First-principles data

(11-20) hexagonal silicon carbide surface (P6₃/mmc), 4.3 Å film
functional: PBE
remark: doubtful: it includes the strain energy of another functional's geometry
E_surf: 2.98 J m-2
experiment: SiC (hexagonal, P63mc): mean surface energy = 3 J/m²

(11-20) WC-type molybdenum phosphide surface, 6.4 Å film
functional: PET-OMat-S (machine-learned potential)
E_surf: 2.26 J m-2